Simulation summary

compound  symmetry  system  observed  functional  remark  result
cubic Fe(111) surface  Fm-3m  21.6 Å film  -  PBEsol  doubtful  density of states within about 0.2 eV of the Fermi level 1.768 states/eV per atom
hexagonal CdTe(11-20) surface  P6_3mc  9.2 Å film  CdTe (F-43m): ionisation energy 5.8 eV  revPBE+D3(BJ)  -  ionization energy 5.31 eV
B4 MgO(11-20) surface  -  5.0 Å film  MgO (Fm-3m): mean surface energy 1 J/m² (298 K)  PBEsol  -  surface energy 1.48 J/m2
tetragonal Al3 Cu1 Gd1(100) surface  I4mm  4.1 Å film  -  PBEsol  -  theoretical band gap 0.00 eV
GaAl2N3  P3m1  (11-20) surface, 9.4 Å film  -  PET-OMat-S+D3(BJ) (machine-learned potential)  -  surface energy 2.53 J/m2
LiScTaS4  P2/m  Cl substituting for S (5-fold site), 25% Cl  -  PBEsol  -  lattice constant a 6.099 Å; lattice constant b 3.436 Å; lattice constant c 6.674 Å; mean distance from the doped site to its 5 nearest neighbours 2.897 Å; change in volume per atom 8.568 %
tetragonal Al3 Ni1 Ru1  I4mm  -  -  PBEsol  -  lattice constant a 3.056 Å; lattice constant c 13.95 Å; density 6.139 g/cm³; mean distance to the nearest neighbour 2.509 Å; shortest distance between two atoms 2.469 Å
tetragonal Ag2 Al1 In1 Se4(100) surface  I-4  12.0 Å film  -  PBE+D3(BJ)  doubtful: it includes the strain energy of another functional's geometry  surface energy 0.78 J/m2
orthorhombic In1 N3 Sc1 Y1  Imm2  -  -  PBE  -  lattice constant a 3.343 Å; lattice constant b 4.744 Å; lattice constant c 9.934 Å; density 6.128 g/cm³; mean distance to the nearest neighbour 2.308 Å; mean distance from In to its 6 nearest neighbours 2.388 Å
tetragonal Cd1 S3 Zn2(100) surface  I-4m2  3.9 Å film  -  PBE  -  surface energy 0.30 J/m2
PtNi6  C2/m  (100) surface, 14.9 Å film  -  LDA  -  work function 5.09 eV
SbBr3  C2/m  sheet, 4 layers  -  PBE+D3  -  ionization energy 6.51 eV
orthorhombic Mo1 Si6 W2(001) surface  Immm  19.4 Å film  -  PBE  -  surface energy 2.68 J/m2
rhombohedral Al1 Ga1 Mg1 S4  R3m  two-dimensional crystal, 2 layers  -  vdW-DF-C09  -  theoretical band gap 0.00 eV
trigonal Al2 Ga1 P3(11-20) surface  P3m1  7.8 Å film  -  PBE  -  surface energy 0.83 J/m2
monoclinic Mo3 Nb2(100) surface  C2/m  13.1 Å film  -  PBEsol  -  theoretical band gap 0.00 eV
rhombohedral Al3 Ba3 Ge2 Si1(10-10) surface  R32  6.6 Å film  -  r2SCAN+D3(BJ)  -  work function 3.20 eV
orthorhombic MgGeN2  Pna21  (100) surface, 8.3 Å film  -  r2SCAN+D3(BJ)-ATM  -  electron affinity 3.28 eV
Bi2O2Se  I4/mmm  (101) surface, 11.1 Å film  -  r2SCAN  -  theoretical smallest direct gap 1.895 eV
CoPtAl2  P21  (001) surface, 9.4 Å film  -  PBEsol  -  theoretical band gap 0.00 eV
monoclinic Hf1 Se4 V1  P2/m  two-dimensional crystal, 2 layers  -  PBE+D3(BJ)  -  density of states within about 0.2 eV of the Fermi level 0.434 states/eV per atom; spin polarisation near the Fermi level 75.17 %; largest spin moment on one atom 1.226 μB
wurtzite InN  P6_3mc  Pb on the In site (PbIn), 1 in 18  -  LDA  -  lattice constant a 3.515 Å; lattice constant c 5.693 Å; mean distance from the doped site to its 4 nearest neighbours 2.200 Å; change in volume per atom 1.139 %
rhombohedral Ga7 Te10  R32  neutral Te monovacancy (VTe) (site 1 of 5), 34-atom cell, Te-rich  -  PBE  -  formation energy 1.63 eV
rhombohedral ordered AlP0.6As0.4(11-20) surface  R3m  4.0 Å film  -  PBE  -  surface energy 0.63 J/m2